Compound	Space group	System	Functional	Remark	Result
InGaZnO4	P2/m	Tc on Ga's site, with its cations ordered, in its lowest form at each charge	r2SCAN	the supercell may bias an open shell's anisotropy; not checked against measurements	lowest principal value of the elastic dipole (positive if it expands the crystal) (charge 0) 5.5 eV; middle principal value of the elastic dipole (positive if it expands the crystal) (charge 0) 6.7 eV; highest principal value of the elastic dipole (positive if it expands the crystal) (charge 0) 11.7 eV
H-covered GaN(0001)-2×2 with N adatoms	-	neutral In atom on Ga's site, 1.05 nm² cell	ωB97M-V//r2SCAN+rVV10	r2SCAN+rVV10 missed its lab check	segregation energy from the fifth atomic layer to the top atomic layer (a covered site) (negative if favourable) -0.22 eV; segregation energy from the fifth atomic layer to the top atomic layer (a site that bears an adatom) (negative if favourable) -0.69 eV; segregation energy from the fifth atomic layer to the third atomic layer (negative if favourable) -0.71 eV
gaseous GeCl2(CO)	-	name: carbonyldichlorogermanium	binary-encounter-Bethe (BEB) theory on Hartree-Fock orbitals with an ωB97M-V threshold	not checked against measurements	peak total electron-impact ionization cross section 12.0 Å²; electron energy at the peak of the ionization cross section 71 eV
decomposition of the BF adsorbate to B and F adatoms on ruthenium (0001)	-	-	rev-vdW-DF2	-	B-F distance in the transition state (breaking bond) 2.22 Å; magnitude of the transition state's imaginary frequency (rigid slab) 192 cm-1; net Bader charge on the adsorbate in the transition state -0.45 e; zero-point correction to the forward barrier -0.03 eV
the Σ9 (771)/(-5-57)[1-10] asymmetric tilt grain boundary in fcc Ir	-	-	r2SCAN + Landauer transport	this method missed its lab check	specific resistance 0.599 fΩ m²; mean electron reflection probability (incident from the (771) grain) 55.0 %; mean electron reflection probability (incident from the (-5-57) grain) 53.0 %; Landauer conductance per area 0.9013 ×10¹⁵ S/m²
wurtzite AlN co-doped with Ca (16.7% of cation sites) and Si (16.7% of cation sites)	-	(0001) film, +2% biaxial strain, one Al32Ca8Si8N48 SQS, single-domain	r2SCAN	not checked against measurements	elastic constant C11 281 GPa; elastic constant C12 104 GPa; elastic constant C13 96 GPa; elastic constant C33 263 GPa; elastic constant C44 100 GPa
gaseous PFBr2	-	name: dibromofluorophosphine	r2SCAN-D4//ωB97X-D3(BJ)	this method's mean absolute error is over its lab check's limit	vertical ionization energy 10.03 eV
gaseous BH3(NHMe2)	-	name: (dimethylamine)trihydridoboron	CCSD(T)//ωB97X-D3(BJ)	not checked against measurements	vertical ionization energy 10.46 eV; adiabatic ionization energy 8.94 eV
amorphous indium zinc oxide with an atomic In:Zn ratio of 1:5	-	H atom (neighbours Zn at 1.71 Å (which has 3 O), Zn at 1.82 Å (4 O), Zn at 2.12 Å (4 O); nearest O at 2.51 and 2.62 Å) at interstitial H (charge 0; as H on metal; nearest metals Zn at 1.7 Å, Zn at 1.8 Å, Zn at 2.1 Å, Zn at 3.0 Å and Zn at 3.1 Å)	LAK on r2SCAN geometries	a learned potential made the glass; the structure isn't a minimum in HSE06; this form is never the stable one in HSE06	isotropic ¹H hyperfine coupling 427 MHz; principal ¹H hyperfine value (smallest in size) 425 MHz; principal ¹H hyperfine value (middle in size) 427 MHz; principal ¹H hyperfine value (largest in size) 430 MHz
Si2N2O	Cmc21	vacancy of Si, net spin 1 μB at charge -3 and 0 μB at charge -4	r2SCAN	an unsure charge correction; such barriers missed their lab check, and real ones can be far lower	classical capture barrier from the configuration-coordinate curves (electron capture at charge -3) 0.19 eV; Marcus capture barrier (electron capture at charge -3) 0.25 eV
amorphous In-Ga-Zn oxide (In:Ga:Zn = 3:2:1)	-	In atom (neighbours O at 2.08, 2.16, 2.20, 2.25, 2.26 and 2.30 Å; nearest metal In at 3.09 Å; 4.39 Å from the defect) at an O vacancy holding two H (charge +1; as H2; the missing O was bonded to 2 In, 1 Ga and 1 Zn; nearest metals Ga at 2.0 Å, Zn at 2.6 Å, In at 2.8 Å, In at 3.1 Å and In at 3.6 Å)	r2SCAN	not checked against measurements; a learned potential made the glass; it may ionize in a larger cell; this method's Ga and In couplings were 30 to 70% too small in two measured radicals; the isotropic part lacks core polarization; this form is never the stable one in HSE06	isotropic ¹¹⁵In hyperfine coupling 60.8 MHz; principal ¹¹⁵In hyperfine value (smallest in size) 59.4 MHz; principal ¹¹⁵In hyperfine value (middle in size) 59.9 MHz; principal ¹¹⁵In hyperfine value (largest in size) 63.2 MHz
non-crystalline Si3N4 with 4.3 surface NH2 and 4.3 surface NH per square nanometer	-	bis(cyclopentadienyl)ruthenium adsorbed on a full inhibitor layer of acetylacetone (enol) (bound by Hacac + NH2* → C5H7O2* + NH3; 3.4 per nm²), less one molecule per cell,, 1.16 nm² supercell	transition-state theory on optB88-vdW//r2SCAN+rVV10	not checked against measurements; one patch of a glass that a learned potential made; the slab has a lower form; with estimated vibrations	Arrhenius activation energy of molecular desorption (250 °C) 0.79 eV; log10 of the rate constant of molecular desorption in s⁻¹ (150 °C) 6.9; log10 of the rate constant of molecular desorption in s⁻¹ (250 °C) 8.7; log10 of the rate constant of molecular desorption in s⁻¹ (350 °C) 9.9
fluorinated β-Ga2O3(010), with 2.9 terminal F and 8.7 bridging F per nm²	-	surface Ga atom (bonded to 2 O and 3 F; 1.2 Å below the surface's top heavy atom; one of 4 alike)	PBEsol ΔSCF on r2SCAN+rVV10 geometries	its lab check passed, but had no case like this; the surface is metastable, as it has a lower form	core-level Ga 2p3/2 binding-energy shift (relative to the substrate's own line) 0.94 eV
isolated neutral K–Mn atom pair	-	lowest state identified, spin-unrestricted SCF	scalar-relativistic r2SCAN	-	expectation value of S² (1.1 Å apart) 2.00; expectation value of S² (1.2 Å apart) 1.00; expectation value of S² (1.3 Å apart) 1.00; expectation value of S² (1.4 Å apart) 1.00; expectation value of S² (1.5 Å apart) 2.16; expectation value of S² (1.6 Å apart) 6.05
tBuOH adsorbed on fluorinated monoclinic HfO2(-111), with 18.3 F per nm²	-	coverage 0.76 × 10¹⁴ cm⁻², molecular state	r2SCAN+rVV10	not checked against measurements; the surface is metastable, as it has a lower form; a bond of the surface opens	adsorption energy (negative if bound) -1.43 eV
B2 ScAg	-	-	r2SCAN + Boltzmann transport with electron-phonon scattering	this method missed its lab check	phonon-limited resistivity at 295 K 19.1 μΩ cm; electron mean free path at 295 K, as ρλ over the phonon-limited resistivity 5.15 nm
coincidence interface of Al-terminated θ-CuAl2(001) with N-terminated WC-type TaN(0001)	-	3:15 coincidence cell, rotation angle 15°, TaN strained by 0.1% and -3.7%	r2SCAN	not checked against measurements; an idealized interface; the partner is strained, as a thick film wouldn't be; a lower structure may exist	work of cleaving inside the CuAl2, leaving its interfacial layer attached 2.54 J/m²
gas-phase reaction ZrCl3(NHiPr) → ZrHCl3 + HN=CMe2	-	-	ωB97M-V//PBE0-D3(BJ)	not checked against measurements	reaction enthalpy at 298 K 211.3 kJ/mol; Gibbs energy of reaction at 298 K and 1 bar 159 kJ/mol; Gibbs energy of reaction at 500 K and 1 bar 122 kJ/mol; Gibbs energy of reaction at 700 K and 1 bar 84 kJ/mol
amorphous In-Ga-Zn oxide (In:Ga:Zn = 2:1:3)	-	O atom (bonded to 1 In, 1 Ga and 2 Zn at 1.87 to 2.15 Å), defect-free, quenched sample 2	LAK on r2SCAN geometries	such values missed their lab check; a learned potential made the glass	quadrupole coupling C_Q of ¹⁷O 2.08 MHz
the reaction CH2CCH* → CH2CC* + H* on Mo(111)	-	-	harmonic transition-state theory on rev-vdW-DF2	this method missed its lab check on barriers	log10 of the forward rate constant in s⁻¹ (200 °C) 8.7; log10 of the forward rate constant in s⁻¹ (300 °C) 9.5; log10 of the forward rate constant in s⁻¹ (400 °C) 10.1; log10 of the backward rate constant in s⁻¹ (300 °C, per site at unit coverages) 5.4
S-adsorbed RuAl(110) (θ = 16.0 S/nm², initially adsorbate-free surface)	-	reaction S(g) → S(surface), 1.00 nm² surface cell	r2SCAN+rVV10	this method missed its lab check; a rebuilt layer, which a real surface needn't reach; r2SCAN+rVV10's magnetism here may be an artefact	mean reaction energy (from zero up to this coverage) -4.51 eV
isolated neutral Sc–Ir atom pair	-	lowest-energy electronic solution found, interaction potential in units of the bare nucleus–nucleus Coulomb energy	scalar-relativistic r2SCAN	not checked against measurements	screening function (0.3 Å apart) 0.118; screening function (0.35 Å apart) 0.0919; screening function (0.4 Å apart) 0.0720; screening function (0.45 Å apart) 0.0569; screening function (0.5 Å apart) 0.0455; screening function (0.6 Å apart) 0.0302
hydrogenated a-SiCN containing 21 atom % H (Si46N32C26H28 supercell)	-	reaction Si-H + H2O → Si-OH + H2 of one molecule with one Si-H bond, for a single site chosen for its low-energy transition state, bond length 1.49 Å, the Si under attack bound to 1 H, 1 N and 2 C and the departing H to 1 Si	PBE0-D3(BJ) on r2SCAN+rVV10 geometries	the glass is a bond-switching model; this glass's gap and easiest reactions may be those of defects	computed gap of the cell at Γ (before the molecule comes) 3.17 eV; computed gap of the cell at Γ (with the molecule beside it, before it reacts) 3.14 eV; computed gap of the cell at Γ (at the transition state) 3.12 eV; computed gap of the cell at Γ (in the product) 3.15 eV
an isolated pair of neutral Sn and Au atoms	-	lowest electronic state found, spin-unrestricted	scalar-relativistic ωB97M-V	unlike r2SCAN's	net number of unpaired spins (0.6 Å apart) 3; net number of unpaired spins (1.2 Å apart) 1